DFT results

Compound  Symmetry  Case  Method  Remark  Result
HfZrPtSe6  P3m1  +1.12% [11-20]/[1-100] shear strain  r²SCAN+D3(BJ)  -  energy relative to the unstrained cell 0.491 meV/atom; shear stress 0.583 GPa
TaNbCu3Al3  P4mm  +1.5% isotropic strain within the (001) plane  PET-OMAD-S (machine-learned potential)  -  energy relative to the unstrained cell 4.416 meV/atom; mean in-plane stress, positive in tension 3.165 GPa
InGa3N4  Amm2  +2% biaxial strain in the (001) plane  r2SCAN  -  energy relative to the unstrained cell 6.633 meV/atom; mean in-plane stress, positive in tension 4.233 GPa
BC8 Si  -  +1% biaxial strain in (111), no Poisson relaxation  GFN1-xTB (tight binding)  -  energy relative to the unstrained cell 1.958 meV/atom; mean in-plane stress, positive in tension 1.481 GPa
Li2AlIrO4  P2/m  +1% isotropic strain within the (100) plane  MACE-MPA-0 (machine-learned potential)  -  energy relative to the unstrained cell 2.056 meV/atom; mean in-plane stress, positive in tension 3.573 GPa
RbBrF2  P63/mmc  +0.75% shear strain between [0001] and [1-100]  PBEsol  -  energy relative to the unstrained cell -0.004 meV/atom; shear stress -0.008 GPa
CdHg2ZnTe4  P-4m2  +2% isotropic strain within the (110) plane  LDA  -  energy relative to the unstrained cell 3.419 meV/atom; mean in-plane stress, positive in tension 0.850 GPa
Mg2Cd3S5  R-3m  +1% biaxial strain in the (10-10) plane  r2SCAN  -  energy relative to the unstrained cell 1.837 meV/atom; mean in-plane stress, positive in tension 1.500 GPa
CdZnSSe  P3m1  -2.4% isotropic strain within the (0001) plane  r2SCAN  -  energy relative to the unstrained cell 9.763 meV/atom; mean in-plane stress, positive in tension -2.778 GPa
ZnSnF6  R-3  -3% isotropic strain within the (0001) plane  r2SCAN  -  energy relative to the unstrained cell 2.408 meV/atom; mean in-plane stress, positive in tension -1.077 GPa
In2Al5As4P3  R3m  -0.5% biaxial strain in the (0001) plane  r2SCAN  -  energy relative to the unstrained cell 0.606 meV/atom; mean in-plane stress, positive in tension -0.840 GPa
In2Bi2Se5  P-3m1  -1.5% isotropic strain within the (0001) plane  HSE06+D3(BJ)  -  energy relative to the unstrained cell 3.108 meV/atom; mean in-plane stress, positive in tension -1.361 GPa
2H-YCuO2  -  +2.4% [11-20]/[1-100] shear strain  TM  -  energy relative to the unstrained cell 1.634 meV/atom; shear stress 1.363 GPa
Sn3Pt2S8Se2  P3m1  -1% axial strain in the [11-20] direction  PET-OMat-S+D3(BJ) (machine-learned potential)  -  energy relative to the unstrained cell 0.754 meV/atom; uniaxial stress, positive in tension -1.201 GPa
PbF4  I4/mmm  +1.5% isotropic strain within the (001) plane  PET-OMat-S+D3(BJ) (machine-learned potential)  -  energy relative to the unstrained cell 4.268 meV/atom; mean in-plane stress, positive in tension 2.864 GPa
Ba2ScBiO6  R-3  +2% isotropic strain within the (0001) plane  r2SCAN  doubtful  energy relative to the unstrained cell 9.412 meV/atom; mean in-plane stress, positive in tension 5.279 GPa
Cd2Sc3InO8  R-3m  -1.2% isotropic strain within the (0001) plane  SevenNet-0 (machine-learned potential)  -  energy relative to the unstrained cell 2.725 meV/atom; mean in-plane stress, positive in tension -2.690 GPa
InAlAsSb  Pmm2  -2.4% isotropic strain within the (100) plane  r2SCAN  -  energy relative to the unstrained cell 12.34 meV/atom; mean in-plane stress, positive in tension -2.896 GPa
Ga2AlP2As  I-4m2  -1.5% isotropic strain within the (001) plane  PET-OMAD-S (machine-learned potential)  -  energy relative to the unstrained cell 3.431 meV/atom; mean in-plane stress, positive in tension -1.778 GPa
Ba6Sr2MgCa3  Imm2  -0.75% uniaxial strain along [100]  PET-MAD-S 1.6 (machine-learned potential)  -  energy relative to the unstrained cell 0.118 meV/atom; uniaxial stress, positive in tension -0.085 GPa
Ga4SiO8  C2/m  +3% biaxial strain in the (001) plane  PBEsol  -  energy relative to the unstrained cell 19.21 meV/atom; mean in-plane stress, positive in tension 9.565 GPa
Cs2PdH4  P42/mnm  +2.4% uniaxial strain along [001]  LDA  -  energy relative to the unstrained cell 0.498 meV/atom; uniaxial stress, positive in tension 0.312 GPa
chalcopyrite CdGeP2  -  -0.5% axial strain in the [001] direction  PBEsol  -  energy relative to the unstrained cell 0.101 meV/atom; uniaxial stress, positive in tension -0.289 GPa
InAl3P2Sb2  Cm  +2% biaxial strain in (001), no Poisson relaxation  r²SCAN+SOC  -  energy relative to the unstrained cell 9.580 meV/atom; mean in-plane stress, positive in tension 2.846 GPa
Cs2P2SO5  Imm2  -2% biaxial strain in the (001) plane  PBEsol  -  energy relative to the unstrained cell 1.870 meV/atom; mean in-plane stress, positive in tension -0.656 GPa
In7N2P4As  R3m  -2.25% axial strain in the [11-20] direction  r2SCAN  -  energy relative to the unstrained cell 3.254 meV/atom; uniaxial stress, positive in tension -2.058 GPa
RbK2LaBr6  R3  +0.5% isotropic strain within the (0001) plane  r2SCAN  -  energy relative to the unstrained cell 0.120 meV/atom; mean in-plane stress, positive in tension 0.093 GPa
h-BN  -  +4.5% [0001]/[1-100] shear strain  rev-vdW-DF2  -  energy relative to the unstrained cell 0.297 meV/atom; shear stress 0.243 GPa
monoclinic Ga2O3  -  -4.5% biaxial strain in (001), no Poisson relaxation  GFN1-xTB (tight binding)  -  energy relative to the unstrained cell 44.84 meV/atom; mean in-plane stress, positive in tension -15.68 GPa
bcc W  -  +2.25% strain along [110], no Poisson relaxation  spline MEAM (force field)  -  energy relative to the unstrained cell 12.67 meV/atom; uniaxial stress, positive in tension 10.79 GPa
K2NiF4-type Ca2SiO4  I4/mmm  +1.6% uniaxial strain along [110]  r2SCAN  -  energy relative to the unstrained cell 2.498 meV/atom; uniaxial stress, positive in tension 4.647 GPa
MgCd2HgSe4  I-42m  -1.2% isotropic strain within the (001) plane  OFR2  -  energy relative to the unstrained cell 1.229 meV/atom; mean in-plane stress, positive in tension -0.505 GPa